First-principles data

[HISS] VTe2 (Pa-3): calculated band gap = 2.14 eV
[HSE06 hybrid DFT] LaInTeSe (No. 6): formation energy = -1.40 eV/atom
[WC] Cu2Cr3SbSe8 (R-3m), spins up-up-down: largest spin moment on one atom = 2.589 μB, energy relative to the parallel start = 48.20 meV per Cr atom
[PET-OMat-S (machine-learned potential)] CoCu (No. 166): elastic Debye temperature = 415.2 K
[MGGAC] Ca6SO2Br6 (No. 162), in the Ca6SO2Cl6 lattice: electron effective mass = 0.71 m_e
[HSE06 hybrid DFT] CoPd3Au2Sn8 (No. 6): volume = 21.1 Å³/atom
[DFT-LDA] Ti2Pd4Ni2B (No. 139) (remark: doubtful: it includes the strain energy of another functional's geometry): formation energy = -0.38 eV/atom
[r2SCAN meta-GGA] ScAu2O4 (No. 88) (remark: doubtful: a missing or small moment may come from starting with too little spin, or none): density of states within about 0.4 eV of the Fermi level = 0.519 states/eV per atom